| Crystal | Case | Method | Remark | Result |
|---|---|---|---|---|
| amorphous phase of Al₂SiO₅ | one Ne atom, at one cell's bottleneck, in a ring of 2 Al, 3 Si and 5 O atoms, centred 1.62 Å from the nearest atom of the undisturbed glass, closest contact Ne to O 2.20 Å | rev-vdW-DF2 on r2SCAN+rVV10 geometries | not checked against measurements; a learned potential made the glass | barrier to permeation (highest point of the easiest path through the glass, relative to the free gas) 1.82 eV; barrier to diffusion (highest point of the easiest path through the glass, relative to the lowest site) 1.66 eV |
| silicon-rich hydrogenated amorphous silicon nitride (SiN:H) with 13% H (modelled as Si52N56H16) | one H2 molecule, at one cell's bottleneck, centred 1.35 Å from the nearest atom of the undisturbed glass, closest contact H to H 1.55 Å | r2SCAN+rVV10 | not checked against measurements; the glass is a bond-switching model; what the saddle joins is unconfirmed; a lower path may be missing; the top is approximate, as no saddle converged | barrier to permeation (highest point of the easiest path through the glass, relative to the free gas) 2.12 eV; barrier to diffusion (highest point of the easiest path through the glass, relative to the lowest site) 2.22 eV; zero-point correction to the barrier to permeation 0.19 eV |
| amorphous phase of WO₃ | one N2 molecule | r2SCAN+rVV10 | not checked against measurements; a learned potential made the glass; its cells are open ones, with large voids; in some cells the gas only turns or shifts at the saddle, or a lower path may be missing, or the top is approximate, as no saddle converged, or what the saddle joins is unconfirmed, or the barrier is only a lower bound for its path | barrier to permeation (highest point of the easiest path through the glass, relative to the free gas, median over 3 cells) -0.15 eV; barrier to permeation with zero-point energy (highest point of the easiest path through the glass, relative to the free gas, median over 3 cells) -0.14 eV |
| SiOₓ (amorphous, x = 1.5, cell formula Si₄₄O₆₆) | one N2 molecule, at one cell's bottleneck, in a ring of 8 Si and 6 O atoms, centred 2.07 Å from the nearest atom of the undisturbed glass, closest contact N to O 2.44 Å | r2SCAN+rVV10 | not checked against measurements; the glass is a bond-switching model; the top is approximate, as no saddle converged | barrier to permeation (highest point of the easiest path through the glass, relative to the free gas) 1.35 eV; barrier to diffusion (highest point of the easiest path through the glass, relative to the lowest site) 1.64 eV; zero-point correction to the barrier to permeation 0.06 eV |
| amorphous phase of Ga₂O₃ | one N2 molecule, at one cell's bottleneck, in a ring of 6 Ga and 6 O atoms, centred 1.78 Å from the nearest atom of the undisturbed glass, closest contact N to O 2.30 Å | PBE0-D3(BJ) on r2SCAN+rVV10 geometries | not checked against measurements; a learned potential made the glass; bonds of the glass change; for the intact gas, which may also react with the glass; one of the path's saddles is unconfirmed, so the barrier may be too low; a lower path may be missing | barrier to permeation (highest point of the easiest path through the glass, relative to the free gas) 4.47 eV; barrier to diffusion (highest point of the easiest path through the glass, relative to the lowest site) 4.22 eV |
| amorphous phase of Zr₂Al₂O₇ | one triplet O2 molecule | r2SCAN+rVV10 | not checked against measurements; a learned potential made the glass; the search can miss sites where the gas takes an electron or reacts; for the intact gas, which may also react with the glass; may be too low, as a cell with no path isn't counted; in some cells the gas is partly an ion, which semilocal DFT favours, or some of the gas's spin passes to the glass, or a lower path may be missing | barrier to permeation (highest point of the easiest path through the glass, relative to the free gas, median over 3 cells) 4.35 eV; barrier to permeation with zero-point energy (highest point of the easiest path through the glass, relative to the free gas, median over 3 cells) 4.40 eV; barrier to diffusion (highest point of the easiest path through the glass, relative to the lowest site, median over 3 cells) 3.45 eV; barrier to diffusion with zero-point energy (highest point of the easiest path through the glass, relative to the lowest site, median over 3 cells) 3.46 eV |
| a-Si:H (10% H, H₁₂Si₁₀₈ cell) | one Xe atom, at one cell's bottleneck, in a ring of 16 Si atoms, centred 1.33 Å from the nearest atom of the undisturbed glass, closest contact Xe to H 2.43 Å | r2SCAN+rVV10 | not checked against measurements; a learned potential made the glass | barrier to permeation (highest point of the easiest path through the glass, relative to the free gas) 3.22 eV; barrier to diffusion (highest point of the easiest path through the glass, relative to the lowest site) 2.60 eV; zero-point correction to the barrier to permeation 0.02 eV |
| amorphous phase of GeSe | one H2O molecule, one amorphous cell, at the diffusion path's bottleneck, nearest atom 1.98 Å from its center in the gas-free matrix, minimum penetrant–matrix distance H–Se 2.06 Å | rev-vdW-DF2 on r2SCAN+rVV10 geometries | not checked against measurements; a learned potential made the glass; a lower path may be missing | barrier to permeation (highest point of the easiest path through the glass, relative to the free gas) 0.66 eV; barrier to diffusion (highest point of the easiest path through the glass, relative to the lowest site) 1.03 eV |
| amorphous LaAlO3 | one Kr atom, at one cell's bottleneck, in a ring of 1 Al, 4 La and 5 O atoms, centred 1.32 Å from the nearest atom of the undisturbed glass, closest contact Kr to O 2.73 Å | rev-vdW-DF2 on r2SCAN+rVV10 geometries | not checked against measurements; a learned potential made the glass; bonds of the glass change; a lower path may be missing | barrier to permeation (highest point of the easiest path through the glass, relative to the free gas) 4.72 eV |
| amorphous phase of La₂Si₂O₇ | one N2 molecule | rev-vdW-DF2 on r2SCAN+rVV10 geometries | not checked against measurements; a learned potential made the glass; in some cells a lower path may be missing, or what the saddle joins is unconfirmed, or the top is approximate, as no saddle converged, or the barrier is only a lower bound for its path, or one of the path's saddles is unconfirmed, so the barrier may be too low | barrier to permeation (highest point of the easiest path through the glass, relative to the free gas, median over 5 cells) 2.33 eV |
| amorphous phase of SnO₂ | one He atom, at one cell's bottleneck, in a ring of 4 Sn and 4 O atoms, centred 1.54 Å from the nearest atom of the undisturbed glass, closest contact He to O 1.95 Å | r2SCAN on r2SCAN+rVV10 geometries | not checked against measurements; a learned potential made the glass; bonds of the glass change | barrier to permeation (highest point of the easiest path through the glass, relative to the free gas) 1.56 eV; barrier to diffusion (highest point of the easiest path through the glass, relative to the lowest site) 1.16 eV |
| amorphous Ta3N5 | one Ar atom, at one cell's bottleneck, in a ring of 5 Ta and 5 N atoms, centred 1.58 Å from the nearest atom of the undisturbed glass, closest contact Ar to N 2.49 Å | r2SCAN on r2SCAN+rVV10 geometries | not checked against measurements; a learned potential made the glass; bonds of the glass change; a lower path may be missing | barrier to permeation (highest point of the easiest path through the glass, relative to the free gas) 6.87 eV; barrier to diffusion (highest point of the easiest path through the glass, relative to the lowest site) 5.33 eV |
| amorphous phase of Al₃O₃N | one Kr atom, at one cell's bottleneck, in a ring of 6 Al, 3 N and 3 O atoms, centred 1.59 Å from the nearest atom of the undisturbed glass, closest contact Kr to Al 2.43 Å | PBE0-D3(BJ) on r2SCAN+rVV10 geometries | not checked against measurements; a learned potential made the glass; bonds of the glass change; one of the path's saddles is unconfirmed, so the barrier may be too low; a lower path may be missing | barrier to permeation (highest point of the easiest path through the glass, relative to the free gas) 6.31 eV; barrier to diffusion (highest point of the easiest path through the glass, relative to the lowest site) 4.84 eV |
| amorphous InGaZnO4 | one Ar atom, at one cell's bottleneck, in a ring of 3 Ga, 2 In and 5 O atoms, centred 1.79 Å from the nearest atom of the undisturbed glass, closest contact Ar to O 2.47 Å | PBE0-D3(BJ) on r2SCAN+rVV10 geometries | not checked against measurements; a learned potential made the glass; bonds of the glass change; a lower path may be missing | barrier to permeation (highest point of the easiest path through the glass, relative to the free gas) 4.95 eV; barrier to diffusion (highest point of the easiest path through the glass, relative to the lowest site) 4.25 eV |
| amorphous phase of MgSiO₃ | one triplet O2 molecule, at one cell's bottleneck, in a ring of 2 Mg, 4 Si and 6 O atoms, centred 1.97 Å from the nearest atom of the undisturbed glass, closest contact O to O 2.25 Å | rev-vdW-DF2 on r2SCAN+rVV10 geometries | not checked against measurements; a learned potential made the glass; bonds of the glass change; the search can miss sites where the gas takes an electron or reacts; a lower path may be missing | barrier to permeation (highest point of the easiest path through the glass, relative to the free gas) 2.76 eV; barrier to diffusion (highest point of the easiest path through the glass, relative to the lowest site) 2.28 eV |
| amorphous phase of GeSe₂ | one HF molecule, at one cell's bottleneck, in a ring of 13 Ge and 13 Se atoms, centred 2.9 Å from the nearest atom of the undisturbed glass, closest contact H to Se 2.40 Å | rev-vdW-DF2 on r2SCAN+rVV10 geometries | not checked against measurements; a learned potential made the glass | barrier to permeation (highest point of the easiest path through the glass, relative to the free gas) -0.14 eV; barrier to diffusion (highest point of the easiest path through the glass, relative to the lowest site) 0.38 eV |
| amorphous phase of GeO₂ | one HF molecule, at one cell's bottleneck, in a ring of 11 Ge and 11 O atoms, centred 2.02 Å from the nearest atom of the undisturbed glass, closest contact H to O 1.41 Å | r2SCAN on r2SCAN+rVV10 geometries | not checked against measurements; a learned potential made the glass | barrier to permeation (highest point of the easiest path through the glass, relative to the free gas) 0.37 eV; barrier to diffusion (highest point of the easiest path through the glass, relative to the lowest site) 0.84 eV |